Calculated properties

glassy In2O3, O atom (bonded to 3 In; 3.13 Å from the defect) at an O vacancy holding one H (charge -1; as H on metal; the missing O was bonded to 3 In; nearest metals In at 1.7 Å, In at 1.9 Å, In at 2.2 Å, In at 3.3 Å and In at 3.7 Å) | LAK on r2SCAN geometries (remark: such values missed their lab check; a learned potential made the glass; the structure isn't a minimum in HSE06; it may ionize in a larger cell; metals trap two of the electrons, and in HSE06 such forms are almost never as stable as charge +1) | oxygen-17 quadrupolar coupling C_Q 4.43 MHz
amorphous In-Ga-Zn oxide (In:Ga:Zn = 3:2:1), O atom (bonded to 2 In and 1 Ga; 3.00 Å from the defect) at an O vacancy (charge +2; the missing O was bonded to 1 In, 1 Ga and 1 Zn; nearest metals Ga at 2.1 Å, Zn at 2.1 Å, In at 2.2 Å, Ga at 3.1 Å and Ga at 3.3 Å) | LAK on r2SCAN geometries (remark: such values missed their lab check; a learned potential made the glass) | oxygen-17 quadrupolar coupling C_Q 4.54 MHz